DFT results

According to RPBE + transition-state theory with a kT/h prefactor, an O dangling bond (backed by one Ge) near the interface of GeO2 on Ge(001) (5.0 Å into the amorphous GeO2 from interface 2, total charge 0, reaction: O-H → bare O + H on a nearby anion) (remark: one path at one site in one model; not checked against measurements) has a log10(k$_{f}$/s⁻¹) with zero-point energy correction at 125 °C of -7.7, a log10(k$_{f}$/s⁻¹) with zero-point energy correction at 400 °C of 1.0, a log10 of the ZPE-corrected reverse rate constant in s⁻¹ at 125 °C of 11.0 and a log10 of the ZPE-corrected reverse rate constant in s⁻¹ at 400 °C of 12.0. According to HISS + transition-state theory with a kT/h prefactor, an O vacancy near the interface of amorphous Al2O3 on amorphous InGaZn4O7 (2.2 Å into the amorphous InGaZn4O7 from interface 1, total charge +2, reaction: H in the O vacancy + H on a nearby anion → the vacancy + H2) (remark: one path at one site in one model; the reactants have a lower arrangement; not checked against measurements) has a log10(k$_{f}$/s⁻¹) with zero-point energy correction at 125 °C of -3.6 and a log10(k$_{f}$/s⁻¹) with zero-point energy correction at 400 °C of 3.4. At the HSE06 + transition-state theory with a kT/h prefactor level, an N dangling bond (backed by two Si) near the interface of Si4O5N2 on Si(001) (3.7 Å into the amorphous Si4O5N2 from interface 2, total charge 0, reaction: N-H → bare N + H on a nearby anion) (remark: one path at one site in one model; not checked against measurements) shows a log10(k$_{f}$/s⁻¹) with zero-point energy correction at 125 °C of -23.1, a log10(k$_{f}$/s⁻¹) with zero-point energy correction at 400 °C of -8.2, a log10 of the ZPE-corrected reverse rate constant in s⁻¹ at 125 °C of 9.5 and a log10 of the ZPE-corrected reverse rate constant in s⁻¹ at 400 °C of 11.1. According to HSE06 + transition-state theory with a kT/h prefactor, an O vacancy near the interface of monoclinic HfO$_{2}$(001) on amorphous SiO$_{2}$ (2.2 Å into the amorphous SiO2 from interface 1, total charge +1, reaction: among the atoms of Si-H-Si, a step that breaks Hf-O, Hf-O, Si-O, Si-O and Si-H and forms Si-Si and O-H) (remark: one path at one site in one model; a more direct path may be much lower; may include a change elsewhere in the stack; not checked against measurements) has a log10(k$_{f}$/s⁻¹) with zero-point energy correction at 125 °C of -30.1 and a log10(k$_{f}$/s⁻¹) with zero-point energy correction at 400 °C of -12.3. At the HSE06 + transition-state theory with a kT/h prefactor level, a Si dangling bond (backed by three Si, a centre of the Pb family) near the interface of SiO$_{2}$ layer on Si$_{0.75}$Ge$_{0.25}$(110) strained to match silicon in-plane (0.9 Å into the Si0.75Ge0.25 from interface 1, total charge +1, reaction: Si-H + H on an anion → bare Si + H2) (remark: one path at one site in one model; this method missed its lab check) shows a log10(k$_{f}$/s⁻¹) with zero-point energy correction at 125 °C of 4.9, a log10(k$_{f}$/s⁻¹) with zero-point energy correction at 400 °C of 8.4, a log10 of the ZPE-corrected reverse rate constant in s⁻¹ at 125 °C of 8.0 and a log10 of the ZPE-corrected reverse rate constant in s⁻¹ at 400 °C of 10.2. At the HISS + transition-state theory with a kT/h prefactor level, a C dangling bond (backed by three Si) near the interface of nitrided SiO2 on 4H-SiC(11-20) (0.7 Å into the 4H-SiC from interface 2, total charge 0, reaction: C• + H2 → C-H + H) (remark: one path at one site in one model; the same calculation in HSE06 missed its lab check) shows a log10(k$_{f}$/s⁻¹) with zero-point energy correction at 125 °C of 5.4, a log10(k$_{f}$/s⁻¹) with zero-point energy correction at 400 °C of 8.7, a log10 of the ZPE-corrected reverse rate constant in s⁻¹ at 125 °C of 6.0 and a log10 of the ZPE-corrected reverse rate constant in s⁻¹ at 400 °C of 9.0. At the HSE06 + transition-state theory with a kT/h prefactor level, an As dangling bond with mixed Al/Ga/In back bonds (one of each) near the As-terminated In$_{0.5}$Ga$_{0.5}$As(001)/Al$_{2}$O$_{3}$ interface (1.1 Å into the In0.5Ga0.5As from interface 1, the upper As-terminated (001) face of In0.5Ga0.5As against Al2O3, total charge 0, reaction: among the atoms of As• + H2O, a step that breaks O-H and forms As-H) (remark: one path at one site in one model; a more direct path may be much lower; may include a change elsewhere in the stack; not checked against measurements) shows a log10(k$_{f}$/s⁻¹) with zero-point energy correction at 125 °C of 9.1 and a log10(k$_{f}$/s⁻¹) with zero-point energy correction at 400 °C of 10.9. At the HSE06 + transition-state theory with a kT/h prefactor level, oxygen vacancy near the a-SiO$_{2}$/a-InGaZnO$_{4}$ interface (model 2) (3.4 Å into the amorphous InGaZnO4 from interface 2, total charge 0, reaction: the O vacancy + H2 → 2 H on its cations) (remark: one path at one site in one model; not checked against measurements) shows a log10(k$_{f}$/s⁻¹) with zero-point energy correction at 125 °C of 7.2, a log10(k$_{f}$/s⁻¹) with zero-point energy correction at 400 °C of 9.7, a log10 of the ZPE-corrected reverse rate constant in s⁻¹ at 125 °C of 3.5 and a log10 of the ZPE-corrected reverse rate constant in s⁻¹ at 400 °C of 7.6. According to HISS + transition-state theory with a kT/h prefactor, V_O near the a-HfO$_{2}$/a-InGa$_{3}$Zn$_{2}$O$_{8}$ interface (0.1 Å into the amorphous HfO2 from interface 2, total charge +1, reaction: H in the O vacancy → the vacancy + H on a nearby anion) (remark: one path at one site in one model; not checked against measurements) has a log10(k$_{f}$/s⁻¹) with zero-point energy correction at 125 °C of -6.2 and a log10(k$_{f}$/s⁻¹) with zero-point energy correction at 400 °C of 1.8. According to r²SCAN + transition-state theory with a kT/h prefactor, an unsaturated bond on a Si atom bonded to three N atoms, close to the interface of Si$_{3}$N$_{4}$ on the polar faces of GaN (1.0 Å into the amorphous Si3N4 from interface 2, the N face, (000-1), of GaN against Si3N4, total charge 0, reaction: Si-H + NH3 → Si-NH2 + H2) (remark: one path at one site in one model; not checked against measurements) has a log10(k$_{f}$/s⁻¹) with zero-point energy correction at 125 °C of -10.5, a log10(k$_{f}$/s⁻¹) with zero-point energy correction at 400 °C of -0.7, a log10 of the ZPE-corrected reverse rate constant in s⁻¹ at 125 °C of -1.8 and a log10 of the ZPE-corrected reverse rate constant in s⁻¹ at 400 °C of 4.5. According to r²SCAN+rVV10 + transition-state theory with a kT/h prefactor, the oxygen vacancy near the interface between amorphous Al$_{2}$O$_{3}$ and ZnO(11$\bar{2}$0) (0.5 Å into the ZnO from interface 1, total charge 0, reaction: the O vacancy + H2 → 2 H on its cations) (remark: one path at one site in one model; the H2 is bound to the site; not checked against measurements) has a log10(k$_{f}$/s⁻¹) with zero-point energy correction at 125 °C of 5.5, a log10(k$_{f}$/s⁻¹) with zero-point energy correction at 400 °C of 8.8, a log10 of the ZPE-corrected reverse rate constant in s⁻¹ at 125 °C of -3.8 and a log10 of the ZPE-corrected reverse rate constant in s⁻¹ at 400 °C of 3.3. At the r²SCAN+rVV10 + transition-state theory with a kT/h prefactor level, an O vacancy near the interface of nitrided SiO2 on Si(001) (5.0 Å into the amorphous SiO2 from interface 1, total charge 0, reaction: Si-Si + H2 → Si-H + H-Si) (remark: one path at one site in one model; not checked against measurements) shows a log10(k$_{f}$/s⁻¹) with zero-point energy correction at 125 °C of -18.0, a log10(k$_{f}$/s⁻¹) with zero-point energy correction at 400 °C of -5.1, a log10 of the ZPE-corrected reverse rate constant in s⁻¹ at 125 °C of -13.3 and a log10 of the ZPE-corrected reverse rate constant in s⁻¹ at 400 °C of -2.4. At the RPBE + transition-state theory with a kT/h prefactor level, an N dangling bond (backed by two Si and one Ga) near the interface of Si3N4 on the polar faces of Al0.25Ga0.75N (1.4 Å into the amorphous Si3N4 from interface 1, the metal face, (0001), of Al0.25Ga0.75N against Si3N4, total charge 0, reaction: N• + H2 → N-H + H) (remark: one path at one site in one model; not checked against measurements) shows a log10(k$_{f}$/s⁻¹) with zero-point energy correction at 125 °C of 6.6, a log10(k$_{f}$/s⁻¹) with zero-point energy correction at 400 °C of 9.4, a log10 of the ZPE-corrected reverse rate constant in s⁻¹ at 125 °C of 10.3 and a log10 of the ZPE-corrected reverse rate constant in s⁻¹ at 400 °C of 11.6. According to HISS + transition-state theory with a kT/h prefactor, a dangling bond of Si3≡Si• type near the Si(001)/Al$_{2}$O$_{3}$ interface (0.5 Å into the Si from interface 2, the lower (001) face of Si against Al2O3, total charge 0, reaction: Si-H → bare Si + H in a nearby bond) (remark: one path at one site in one model; the same calculation in HSE06 missed its lab check) has a log10(k$_{f}$/s⁻¹) with zero-point energy correction at 125 °C of -20.5, a log10(k$_{f}$/s⁻¹) with zero-point energy correction at 400 °C of -6.6, a log10 of the ZPE-corrected reverse rate constant in s⁻¹ at 125 °C of 2.8 and a log10 of the ZPE-corrected reverse rate constant in s⁻¹ at 400 °C of 7.2. According to RPBE + transition-state theory with a kT/h prefactor, an N dangling bond bonded to two Si, close to the interface of Si$_{3}$N$_{4}$ on (001) Si (0.1 Å into the Si from interface 2, total charge 0, reaction: N-H → bare N + H in a nearby bond) (remark: one path at one site in one model; not checked against measurements) has a log10(k$_{f}$/s⁻¹) with zero-point energy correction at 125 °C of -15.9, a log10(k$_{f}$/s⁻¹) with zero-point energy correction at 400 °C of -3.9, a log10 of the ZPE-corrected reverse rate constant in s⁻¹ at 125 °C of 3.8 and a log10 of the ZPE-corrected reverse rate constant in s⁻¹ at 400 °C of 7.7. At the RPBE + transition-state theory with a kT/h prefactor level, an O vacancy near the interface of amorphous HfO2 on amorphous InGaZnO4 (2.0 Å into the amorphous InGaZnO4 from interface 2, total charge 0, reaction: the O vacancy + H2 → 2 H on its cations) (remark: one path at one site in one model; not checked against measurements) shows a log10(k$_{f}$/s⁻¹) with zero-point energy correction at 125 °C of 2.9, a log10(k$_{f}$/s⁻¹) with zero-point energy correction at 400 °C of 7.2, a log10 of the ZPE-corrected reverse rate constant in s⁻¹ at 125 °C of 1.5 and a log10 of the ZPE-corrected reverse rate constant in s⁻¹ at 400 °C of 6.4. At the HSE06 + transition-state theory with a kT/h prefactor level, V_O near the a-ZrO$_{2}$/a-Al$_{2}$O$_{3}$ interface (5.4 Å into the amorphous ZrO2 from interface 1, total charge +1, reaction: H in the O vacancy → the vacancy + H on a nearby anion) (remark: one path at one site in one model; not checked against measurements) shows a log10(k$_{f}$/s⁻¹) with zero-point energy correction at 125 °C of -13.2 and a log10(k$_{f}$/s⁻¹) with zero-point energy correction at 400 °C of -2.3. At the RPBE + transition-state theory with a kT/h prefactor level, three-coordinated Si defect (2 × N, 1 × O neighbors) near the interface of Si(001) with Si$_{2}$N$_{2}$O (3.5 Å into the amorphous Si2N2O from interface 1, total charge 0, reaction: Si-H + H′2 → Si-H′ + HH′) (remark: one path at one site in one model; not checked against measurements) shows a log10(k$_{f}$/s⁻¹) with zero-point energy correction at 125 °C of -10.2, a log10(k$_{f}$/s⁻¹) with zero-point energy correction at 400 °C of -0.5, a log10 of the ZPE-corrected reverse rate constant in s⁻¹ at 125 °C of -18.9 and a log10 of the ZPE-corrected reverse rate constant in s⁻¹ at 400 °C of -5.7. At the r²SCAN + transition-state theory with a kT/h prefactor level, V_O near the a-HfO$_{2}$/a-Al$_{2}$O$_{3}$ interface (0.1 Å into the amorphous Al2O3 from interface 1, total charge +1, reaction: H in the O vacancy → the vacancy + H on a nearby anion) (remark: one path at one site in one model; not checked against measurements) shows a log10(k$_{f}$/s⁻¹) with zero-point energy correction at 125 °C of -18.1 and a log10(k$_{f}$/s⁻¹) with zero-point energy correction at 400 °C of -5.2. According to r²SCAN + transition-state theory with a kT/h prefactor, a near-interface N-Ga3 dangling bond for Al$_{2}$O$_{3}$ on Al$_{0.25}$Ga$_{0.75}$N(0001) (1.0 Å into the Al0.25Ga0.75N from interface 2, the N face, (000-1), of Al0.25Ga0.75N against Al2O3, total charge 0, reaction: N-H + H′2 → N-H′ + HH′) (remark: one path at one site in one model; not checked against measurements) has a log10(k$_{f}$/s⁻¹) with zero-point energy correction at 125 °C of -10.4, a log10(k$_{f}$/s⁻¹) with zero-point energy correction at 400 °C of -0.7, a log10 of the ZPE-corrected reverse rate constant in s⁻¹ at 125 °C of -10.4 and a log10 of the ZPE-corrected reverse rate constant in s⁻¹ at 400 °C of -0.7. At the HSE06 + transition-state theory with a kT/h prefactor level, a Si dangling bond (backed by three N) near the interface of SiO2 on Si3N4 (2.0 Å into the amorphous Si3N4 from interface 1, total charge 0, reaction: Si-H → bare Si + H on a nearby anion) (remark: one path at one site in one model; not checked against measurements) shows a log10(k$_{f}$/s⁻¹) with zero-point energy correction at 125 °C of -28.8 and a log10(k$_{f}$/s⁻¹) with zero-point energy correction at 400 °C of -11.5. At the HISS + transition-state theory with a kT/h prefactor level, an O vacancy near the interface of amorphous Al2O3 on amorphous In3GaZn2O8 (1.3 Å into the amorphous In3GaZn2O8 from interface 1, total charge 0, reaction: the O vacancy + H2 → 2 H on its cations) (remark: one path at one site in one model; an end point may not be fully relaxed; not checked against measurements) shows a log10(k$_{f}$/s⁻¹) with zero-point energy correction at 125 °C of 4.9, a log10(k$_{f}$/s⁻¹) with zero-point energy correction at 400 °C of 8.4, a log10 of the ZPE-corrected reverse rate constant in s⁻¹ at 125 °C of -7.6 and a log10 of the ZPE-corrected reverse rate constant in s⁻¹ at 400 °C of 1.0. According to HISS + transition-state theory with a kT/h prefactor, Al$_{2}$O$_{3}$/GaN(0001) interface with a nearby nitrogen vacancy (0.9 Å into the GaN from interface 2, the N face, (000-1), of GaN against Al2O3, total charge +2, reaction: H in the N vacancy → the vacancy + H on a nearby anion) (remark: one path at one site in one model; not checked against measurements) has a log10(k$_{f}$/s⁻¹) with zero-point energy correction at 125 °C of -14.3 and a log10(k$_{f}$/s⁻¹) with zero-point energy correction at 400 °C of -3.0. According to LC-ωPBE + transition-state theory with a kT/h prefactor, a Si dangling bond with two Ge back bonds and one Si back bond near the interface between a HfO$_{2}$/SiO$_{2}$ stack and Si$_{0.75}$Ge$_{0.25}$(001) strained to the Si lattice constant (0.6 Å into the Si0.75Ge0.25 from interface 4, the lower (001) face of Si0.75Ge0.25 against SiO2, total charge 0, reaction: Si• + NH3 → Si-NH2 + H) (remark: one path at one site in one model; the bonds that change differ from those named; the released atom ends up bonded, not free; not checked against measurements) has a log10(k$_{f}$/s⁻¹) with zero-point energy correction at 125 °C of -2.7, a log10(k$_{f}$/s⁻¹) with zero-point energy correction at 400 °C of 3.9, a log10 of the ZPE-corrected reverse rate constant in s⁻¹ at 125 °C of 5.3 and a log10 of the ZPE-corrected reverse rate constant in s⁻¹ at 400 °C of 8.7. At the HISS + transition-state theory with a kT/h prefactor level, V_O near the a-HfO$_{2}$/a-In$_{3}$GaZn$_{2}$O$_{8}$ interface (2.9 Å into the amorphous In3GaZn2O8 from interface 1, total charge +2, reaction: H in the O vacancy + H on a nearby anion → the vacancy + H2) (remark: one path at one site in one model; not checked against measurements) shows a log10(k$_{f}$/s⁻¹) with zero-point energy correction at 125 °C of 3.0, a log10(k$_{f}$/s⁻¹) with zero-point energy correction at 400 °C of 7.3, a log10 of the ZPE-corrected reverse rate constant in s⁻¹ at 125 °C of 6.7 and a log10 of the ZPE-corrected reverse rate constant in s⁻¹ at 400 °C of 9.5. At the r²SCAN + transition-state theory with a kT/h prefactor level, three-coordinated Si defect (2 × Si, 1 × O neighbors) near the interface of Si(001) with a SiO$_{2}$/HfO$_{2}$ stack, SiO$_{2}$ next to the Si (0.6 Å into the Si from interface 1, the upper (001) face of Si against SiO2, total charge 0, reaction: Si-F + H2O → Si-OH + HF) (remark: one path at one site in one model; not checked against measurements) shows a log10(k$_{f}$/s⁻¹) with zero-point energy correction at 125 °C of -1.4, a log10(k$_{f}$/s⁻¹) with zero-point energy correction at 400 °C of 4.7, a log10 of the ZPE-corrected reverse rate constant in s⁻¹ at 125 °C of -21.7 and a log10 of the ZPE-corrected reverse rate constant in s⁻¹ at 400 °C of -7.3. According to HSE06 + transition-state theory with a kT/h prefactor, an In dangling-bond defect (two In–P back bonds, one In–O) in the interfacial region of HfO$_{2}$ on In-terminated InP(001) (0.9 Å into the InP from interface 2, the lower cation-terminated (001) face of InP against HfO2, total charge +1, reaction: In-H + H in a bond of the channel → bare In + H2) (remark: one path at one site in one model; the bonds that change differ from those named; the reactants have a lower arrangement; not checked against measurements) has a log10(k$_{f}$/s⁻¹) with zero-point energy correction at 125 °C of 8.3 and a log10(k$_{f}$/s⁻¹) with zero-point energy correction at 400 °C of 10.4. At the HSE06 + transition-state theory with a kT/h prefactor level, Si DB with Si_2O backbonding near the HfO$_{2}$/Si(001) interface (0.6 Å into the Si from interface 2, the lower (001) face of Si against HfO2, total charge 0, reaction: Si-H + H′2 → Si-H′ + HH′) (remark: one path at one site in one model; the reactants have a lower arrangement; this method missed its lab check) shows a log10(k$_{f}$/s⁻¹) with zero-point energy correction at 125 °C of -7.9 and a log10(k$_{f}$/s⁻¹) with zero-point energy correction at 400 °C of 0.8. According to r²SCAN + transition-state theory with a kT/h prefactor, V_O near the a-HfO$_{2}$/a-InGaZn$_{4}$O$_{7}$ interface (1.0 Å into the amorphous HfO2 from interface 1, total charge +1, reaction: H in the O vacancy → the vacancy + H on a nearby anion) (remark: one path at one site in one model; not checked against measurements) has a log10(k$_{f}$/s⁻¹) with zero-point energy correction at 125 °C of -2.3 and a log10(k$_{f}$/s⁻¹) with zero-point energy correction at 400 °C of 4.2. According to HISS + transition-state theory with a kT/h prefactor, an S vacancy near the interface of amorphous Al$_{2}$O$_{3}$ on one-layer MoS$_{2}$ (1.5 Å into the monolayer MoS2 from interface 1, total charge +1, reaction: H in the S vacancy → the vacancy + H on a nearby anion) (remark: one path at one site in one model; an end point may not be fully relaxed; not checked against measurements) has a log10(k$_{f}$/s⁻¹) with zero-point energy correction at 125 °C of -11.0 and a log10(k$_{f}$/s⁻¹) with zero-point energy correction at 400 °C of -1.0. According to HSE06+D3(BJ) + transition-state theory with a kT/h prefactor, a regular B-N bond near the interface of h-BN on monolayer MoS2 (1.8 Å into the h-BN from interface 1, total charge 0, reaction: among the atoms of B-N + H2, a step that breaks H-H and forms B-H and N-H) (remark: one path at one site in one model; a more direct path may be much lower; an end point may not be fully relaxed; may include a change elsewhere in the stack; not checked against measurements) has a log10(k$_{f}$/s⁻¹) with zero-point energy correction at 125 °C of -9.1, a log10(k$_{f}$/s⁻¹) with zero-point energy correction at 400 °C of 0.1, a log10 of the ZPE-corrected reverse rate constant in s⁻¹ at 125 °C of 8.0 and a log10 of the ZPE-corrected reverse rate constant in s⁻¹ at 400 °C of 10.2. According to HISS + transition-state theory with a kT/h prefactor, an O vacancy near the interface of amorphous Al2O3 on bixbyite In2O3(001) (2.4 Å into the bixbyite In2O3 from interface 1, total charge +1, reaction: H in the O vacancy → the vacancy + H on a nearby anion) (remark: one path at one site in one model; not checked against measurements) has a log10(k$_{f}$/s⁻¹) with zero-point energy correction at 125 °C of -11.9 and a log10(k$_{f}$/s⁻¹) with zero-point energy correction at 400 °C of -1.5.